Simulation summary

Task: estimate the PBEsol result for Mn₆FeCoNi₄ [I4/mmm, #139].
Answer: Mn₃FeNi₂–Mn₃CoNi₂ mixing energy (P4/mmm endmembers as reference) 2.576 meV atom⁻¹, Poisson's ratio νH in the Hill approximation 0.312, polycrystalline P-wave velocity 6.004 km/s, transverse wave speed cT in a polycrystalline solid 3.140 km/s and Debye temperature from elastic constants 463.3 K